Simulation summary

| Formula | System | Functional | Remark | Result |
|---|---|---|---|---|
| MoO on the Si-precovered (16.9 atoms nm⁻²), Si-terminated tetragonal MoSi2(112) surface | supercell area of 1.24 nm² | rev-vdW-DF2 | the surface itself rearranges; the layer rearranges into a lower form than its reference; the layer has a lower arrangement that the search missed | shortest bond from adsorbate Mo to surface Si 2.45 Å; shortest bond from adsorbate O to surface Si 1.65 Å; Mo-O bond length within the adsorbate 2.08 Å |
| MoOCl3 adsorbed on Si-terminated Mo3Si(110) | - | rev-vdW-DF2 | - | shortest bond from adsorbate Mo to surface Si 2.48 Å; shortest bond from adsorbate Mo to surface Mo 2.63 Å; shortest bond from adsorbate Cl to surface Mo 2.59 Å; shortest bond from adsorbate Cl to surface Si 2.39 Å; shortest bond from adsorbate O to surface Si 1.74 Å; shortest bond from adsorbate O to surface Mo 2.15 Å |